Simulation summary

crystal  system  theory  remark  initial-state O 1s binding-energy shift (relative to its element's mean in the defect-free film) [eV]  initial-state O 1s binding-energy shift (relative to the same atom without the defect) [eV]
a-GaZnO (Ga:Zn = 1:5)  O atom (bonded to 4 Zn; 2.77 Å from the defect) at an O vacancy (charge 0; the missing O was bonded to 4 Zn; nearest metals Zn at 1.6 Å, Zn at 1.7 Å, Zn at 1.9 Å, Zn at 2.4 Å and Zn at 3.1 Å)  r²SCAN  not checked against measurements; a learned potential made the glass; with the core hole its sign may differ  0.01  0.15
amorphous In-Ga-Zn-O (In:Ga:Zn = 1:1:2)  O atom (bonded to 2 In and 1 Ga; 2.98 Å from the defect) at an O vacancy holding one H (charge -1; as H on metal; the missing O was bonded to 2 In and 2 Zn; nearest metals Zn at 1.7 Å, Zn at 2.0 Å, In at 2.1 Å, In at 2.1 Å and In at 3.1 Å)  r²SCAN  not checked against measurements; a learned potential made the glass; it may ionize in a larger cell; metals trap two of the electrons, and in HSE06 such forms are almost never as stable as charge +1; without the cell's charged background, about 0.2 eV higher per unit of positive charge; with the core hole its sign may differ  0.05  -0.16
InGaZnO4 quenched into the amorphous state at 3 K ps⁻¹  O atom (bonded to 3 In and 1 Ga; 3.30 Å from the defect) at an O vacancy holding one H (charge +1; as H on metal; the missing O was bonded to 1 In, 1 Ga and 1 Zn; nearest metals Zn at 1.8 Å, In at 2.0 Å, Ga at 2.5 Å, Ga at 3.3 Å and In at 3.7 Å)  r²SCAN  not checked against measurements; a learned potential made the glass; without the cell's charged background, about 0.2 eV higher per unit of positive charge; with the core hole its sign may differ  -0.13  0.08
a-InGaO (In:Ga = 2:1)  O atom (bonded to 2 In and 1 Ga; 3.87 Å from the defect) at an O vacancy (charge 0; the missing O was bonded to 2 In and 1 Ga; nearest metals In at 1.9 Å, In at 2.1 Å, Ga at 2.2 Å, In at 3.6 Å and In at 3.6 Å)  r²SCAN  not checked against measurements; a learned potential made the glass; it may ionize in a larger cell; with the core hole its sign may differ  0.36  0.01
a-InZnO (In:Zn = 2:1)  O atom (bonded to 4 Zn; 3.41 Å from the defect) at an O vacancy (charge 0; the missing O was bonded to 1 In and 3 Zn; nearest metals Zn at 1.9 Å, In at 2.2 Å, Zn at 2.3 Å, Zn at 2.3 Å and In at 3.3 Å)  r²SCAN  not checked against measurements; a learned potential made the glass; includes a lasting rearrangement of the glass; with the core hole its sign may differ  -0.22  -0.11
amorphous In-Ga-Zn-O (In:Ga:Zn = 10:1:1)  O atom (bonded to 4 In; 2.57 Å from the defect) at an O vacancy holding one H (charge -1; as H on metal; the missing O was bonded to 3 In and 1 Ga; nearest metals In at 1.8 Å, Ga at 1.9 Å, In at 2.4 Å, In at 2.8 Å and In at 3.4 Å)  r²SCAN  not checked against measurements; a learned potential made the glass; it may ionize in a larger cell; metals trap two of the electrons, and in HSE06 such forms are almost never as stable as charge +1; without the cell's charged background, about 0.2 eV higher per unit of positive charge; with the core hole its sign may differ  -0.05  -0.12
amorphous In-Ga-Zn-O (In:Ga:Zn = 1:1:4)  O atom (bonded to 1 Ga and 2 Zn; 3.17 Å from the defect) at an O vacancy holding one H (charge -1; as H on metal; the missing O was bonded to 2 Ga and 2 Zn; nearest metals Zn at 1.3 Å, Ga at 1.9 Å, Ga at 2.4 Å, Zn at 2.5 Å and Zn at 2.9 Å)  r²SCAN  not checked against measurements; a learned potential made the glass; metals trap two of the electrons, and in HSE06 such forms are almost never as stable as charge +1; without the cell's charged background, about 0.2 eV higher per unit of positive charge; with the core hole its sign may differ  0.05  -0.07
amorphous In-Ga-Zn-O (In:Ga:Zn = 1:4:1)  O atom (neighbours Ga at 1.85 Å (which has 4 O), Ga at 1.92 Å (5 O), Ga at 1.95 Å (4 O); 3.72 Å from the defect) at interstitial H (charge -1; as H on metal; nearest metals In at 1.9 Å, Ga at 1.9 Å, Zn at 2.6 Å, Ga at 2.8 Å and Zn at 3.1 Å)  r²SCAN  not checked against measurements; a learned potential made the glass; usually not the lowest form at this charge; includes a lasting rearrangement of the glass; without the cell's charged background, about 0.2 eV higher per unit of positive charge; with the core hole its sign may differ  -0.19  -0.47
amorphous In-Ga-Zn-O (In:Ga:Zn = 1:2:1)  O atom (bonded to 3 Ga; 3.66 Å from the defect) at an O vacancy holding one H (charge -1; as H on metal; the missing O was bonded to 1 In, 1 Ga and 1 Zn; nearest metals Ga at 1.6 Å, Zn at 1.7 Å, In at 2.5 Å, Zn at 3.2 Å and Ga at 3.2 Å)  r²SCAN  not checked against measurements; a learned potential made the glass; metals trap two of the electrons, and in HSE06 such forms are almost never as stable as charge +1; without the cell's charged background, about 0.2 eV higher per unit of positive charge; with the core hole its sign may differ  0.33  -0.14
amorphous In-Ga-Zn-O (In:Ga:Zn = 2:3:1)  O atom (bonded to 1 In and 2 Ga; 3.08 Å from the defect) at an O vacancy holding one H (charge +1; as H on metal; the missing O was bonded to 1 In and 2 Ga; nearest metals Ga at 1.8 Å, In at 1.9 Å, Ga at 2.8 Å, Ga at 3.3 Å and Ga at 3.4 Å)  r²SCAN  not checked against measurements; a learned potential made the glass; without the cell's charged background, about 0.2 eV higher per unit of positive charge; with the core hole its sign may differ  0.10  0.13
a-GaZnO (Ga:Zn = 1:2)  O atom (bonded to 1 Ga and 3 Zn; 2.96 Å from the defect) at an O vacancy (charge 0; the missing O was bonded to 1 Ga and 3 Zn; nearest metals Zn at 1.7 Å, Zn at 1.8 Å, Zn at 1.9 Å, Ga at 3.0 Å and Zn at 3.2 Å)  r²SCAN  not checked against measurements; a learned potential made the glass; includes a lasting rearrangement of the glass; with the core hole its sign may differ  0.08  -0.06
amorphous In-Ga-Zn-O (In:Ga:Zn = 5:1:3)  O atom (bonded to 2 In and 1 Ga; 3.44 Å from the defect) at an O vacancy (charge +2; the missing O was bonded to 3 In and 1 Zn; nearest metals Zn at 2.2 Å, In at 2.4 Å, In at 2.5 Å, In at 2.6 Å and In at 3.0 Å)  r²SCAN  not checked against measurements; a learned potential made the glass; without the cell's charged background, about 0.2 eV higher per unit of positive charge; with the core hole its sign may differ  0.13  0.10
amorphous In-Ga-Zn-O (In:Ga:Zn = 2:1:2)  O atom (bonded to 3 In and 1 Zn; 2.56 Å from the defect) at interstitial H (charge -1; as H on metal; nearest metals Zn at 1.6 Å, In at 2.1 Å, In at 2.6 Å, In at 3.0 Å and In at 3.4 Å)  r²SCAN  not checked against measurements; a learned potential made the glass; usually not the lowest form at this charge; without the cell's charged background, about 0.2 eV higher per unit of positive charge; with the core hole its sign may differ  -0.05  -0.28
amorphous Ga-Zn oxide (Ga:Zn = 1:1)  O atom (bonded to 1 Ga and 2 Zn; 3.78 Å from the defect) at an O vacancy (charge +2; the missing O was bonded to 3 Ga; nearest metals Ga at 1.8 Å, Ga at 2.2 Å, Ga at 2.5 Å, Zn at 2.9 Å and Zn at 3.8 Å)  r²SCAN  not checked against measurements; a learned potential made the glass; includes a lasting rearrangement of the glass; without the cell's charged background, about 0.2 eV higher per unit of positive charge; with the core hole its sign may differ  -0.35  -0.01
amorphous In-Ga-Zn-O (In:Ga:Zn = 3:2:1)  O atom (bonded to 3 In; 3.42 Å from the defect) at interstitial H (charge -1; as a hydroxyl; nearest metals Ga at 2.4 Å, In at 2.7 Å, Ga at 2.8 Å, Ga at 3.0 Å and Ga at 3.0 Å)  r²SCAN  not checked against measurements; a learned potential made the glass; metals trap two of the electrons, and in HSE06 such forms are almost never as stable as charge +1; without the cell's charged background, about 0.2 eV higher per unit of positive charge; with the core hole its sign may differ  -0.20  0.02
a-InZnO (In:Zn = 1:2)  O atom (bonded to 2 In and 2 Zn; 3.09 Å from the defect) at an O vacancy holding one H (charge -1; as H on metal; the missing O was bonded to 5 Zn; nearest metals Zn at 1.8 Å, Zn at 1.9 Å, Zn at 2.1 Å, Zn at 2.2 Å and Zn at 2.3 Å)  r²SCAN  not checked against measurements; a learned potential made the glass; it may ionize in a larger cell; metals trap two of the electrons, and in HSE06 such forms are almost never as stable as charge +1; without the cell's charged background, about 0.2 eV higher per unit of positive charge; with the core hole its sign may differ  -0.41  -0.07